Simulation summary

V6CrMn2 [C2/m] by DFT-r2SCAN → electrons per atom (filled shells, V 3d) 4.0, band centre from the Fermi level (filled shells, V 3d) -1.47 eV, electrons per atom (filled shells, Cr 3d) 5.1, band centre from the Fermi level (filled shells, Cr 3d) -2.02 eV, electrons per atom (filled shells, Mn 3d) 5.8, band centre from the Fermi level (filled shells, Mn 3d) -2.22 eV